tetrapotassium hexaniobate (#33) by r2SCAN+D3 (remark: the highest polar mode's) => ν_TO(Γ) 926 cm⁻¹
ZB indium arsenide by r2SCAN0 => ν_TO(Γ) 219 cm⁻¹; vs observed: zone-centre TO phonon = 218 cm⁻¹ (table mostly at 300 K)
pyrochlore neodymium zirconate by B3LYP (remark: the highest polar mode's) => ν_TO(Γ) 493 cm⁻¹
zinc-blende ZnS by OFR2 => ν_TO(Γ) 279 cm⁻¹; vs observed: zone-centre TO phonon = 271 cm⁻¹ (zincblende, 300 K)
zircon-type ScPO4 (I41/amd) by HSE06+D3 (remark: the highest polar mode's) => ν_TO(Γ) 1108 cm⁻¹
zinc-blende gallium phosphide by SCAN => ν_TO(Γ) 360 cm⁻¹; vs observed: zone-centre TO phonon = 365 cm⁻¹ (zincblende, k = 0)
rock-salt europium selenide (#225) by vdW-DF3-opt2 => ν_TO(Γ) 147 cm⁻¹; vs observed: zone-centre TO phonon = 130 cm⁻¹ (cubic, 4.2 K, Raman scattering)
rock-salt CaO (Fm-3m) by rev-vdW-DF2 => ν_TO(Γ) 277 cm⁻¹; vs observed: zone-centre TO phonon = 300 cm⁻¹ (infrared)
diamond-cubic germanium (#227) by PET-MAD, harmonic, on a structure that the potential relaxed and DFT didn't => ν_TO(Γ) 286 cm⁻¹, wavenumber of the LO mode at the zone centre 286 cm⁻¹; vs observed: zone-centre TO phonon = 300 cm⁻¹ (diamond, degenerate with LO), zone-centre LO phonon = 9 THz, or 300 cm⁻¹ (cubic)
cobalt titanate (#148) by r2SCAN+U (remark: the highest polar mode's) => ν_TO(Γ) 679 cm⁻¹
rock-salt strontium sulfide (#225) by vdW-DF3-opt2 => ν_TO(Γ) 189 cm⁻¹; vs observed: zone-centre TO phonon = 194 cm⁻¹ (NaCl type)
CdO (Fm-3m) by DFT-r2SCAN => ν_TO(Γ) 264 cm⁻¹; vs observed: zone-centre TO phonon = 270 cm⁻¹ (cubic)
tetragonal bismuth oxychloride by DFT-HSE06 (remark: the highest polar mode's) => ν_TO(Γ) 508 cm⁻¹
Mg3Al2Si3O12 garnet by HSE06+D3 (remark: the highest polar mode's) => ν_TO(Γ) 1003 cm⁻¹
spinel zinc chromite by HSEsol (remark: the highest polar mode's) => ν_TO(Γ) 630 cm⁻¹
EuF2 (Fm-3m) by revPBE => ν_TO(Γ) 142 cm⁻¹; vs observed: zone-centre TO phonon = 203 cm⁻¹ (fluorite, 80 K)
corundum-type Mg4Ta2O9 (#165) by DFT (LDA) (remark: the highest polar mode's) => ν_TO(Γ) 768 cm⁻¹
monoclinic nickel tungstate by r2SCAN+D4 (remark: the highest polar mode's) => ν_TO(Γ) 852 cm⁻¹
rock-salt indium monotelluride by BEEF-vdW => ν_TO(Γ) 68.9 cm⁻¹
delta-titanium nitride by BLYP => ν_TO(Γ) 469 cm⁻¹
rock-salt potassium iodide by LAK => ν_TO(Γ) 109 cm⁻¹; vs observed: zone-centre TO phonon = 102 cm⁻¹ (NaCl type)
matlockite-type bismuth oxyiodide by RPBE (remark: it relaxed far from the starting structure; the highest polar mode's) => ν_TO(Γ) 433 cm⁻¹
zero-dimensional perovskite tetracesium lead hexabromide by r2SCAN+D3 (remark: the highest polar mode's) => ν_TO(Γ) 106 cm⁻¹
ZB indium phosphide by vdW-DF2 => ν_TO(Γ) 263 cm⁻¹; vs observed: zone-centre TO phonon = 304 cm⁻¹ (300 K, Raman)
cesium hexafluorohafnate (#164) by DFT-HSE06 (remark: the highest polar mode's) => ν_TO(Γ) 465 cm⁻¹
rock-salt lithium fluoride by DFT (LDA) => ν_TO(Γ) 340 cm⁻¹; vs observed: zone-centre TO phonon = 305 cm⁻¹ (rock-salt, far-IR reflectance)
beta-MnS (F-43m) by DFT-PBEsol => ν_TO(Γ) 310 cm⁻¹
antimony selenoiodide (#62) by HSEsol (remark: the highest polar mode's) => ν_TO(Γ) 227 cm⁻¹
orthorhombic aluminum tungstate by DFT-PBEsol (remark: the highest polar mode's) => ν_TO(Γ) 1038 cm⁻¹
rubidium chlorate (#160) by PBE+D3 (remark: the highest polar mode's) => ν_TO(Γ) 901 cm⁻¹
zinc-blende copper(I) chloride by revPBE+D3 => ν_TO(Γ) 170 cm⁻¹; vs observed: zone-centre TO phonon = 172 cm⁻¹ (zincblende, probably at 40 K, Raman)
c-boron nitride by PBE0 => ν_TO(Γ) 1082 cm⁻¹; vs observed: zone-centre TO phonon = 1060 cm⁻¹ (cubic)